Calculations on Hf₃S₃Se₂Te (P3m1, no. 156) ((0001) plane strained biaxially by +2.25%, remaining dimensions unchanged) with HISS yield a calculated band-gap energy of 0.43 eV.

Calculations on LaCdGa₂Al (I4̄m2, no. 119) with r²SCAN yield a calculated band-gap energy of 0.00 eV.